{"formula": "hydroxylated α-cristobalite SiO2(101) with 4.9 single silanols per nm²", "case": "reaction O-HfI3* + NH3 → O-HfI2(NH2)* + HI (co-reactant's ligand exchange; following O-H* + HfI4 → O-HfI3* + HI; the grafted Hf is bonded to one O and one OH of the surface), 1.63 nm² cell", "xc": "r²SCAN+rVV10", "change in activation energy on including ZPE, with the adsorbed state as the initial state [eV]": -0.29, "change in the transition-state energy on including ZPE, versus separated reactants [eV]": -0.16, "zero-point energy correction to the adsorption energy before reaction [eV]": 0.13, "zero-point energy correction to the reaction energy from the separated reactants to the separated products [eV]": -0.11}
{"formula": "H-covered Si(001)-2×1 with rebonded SB steps", "case": "reaction SiHCl3(g) + H* → SiHCl2* + HCl(g) (exchange with a surface group; the two bonds swap partners) at a surface Si atom that is rebonded to a step, 4.73 nm² cell", "xc": "r²SCAN+rVV10", "change in activation energy on including ZPE, with the adsorbed state as the initial state [eV]": -0.08, "change in the transition-state energy on including ZPE, versus separated reactants [eV]": -0.07, "zero-point energy correction to the adsorption energy before reaction [eV]": 0.02, "zero-point energy correction to the reaction energy from the separated reactants to the separated products [eV]": -0.05}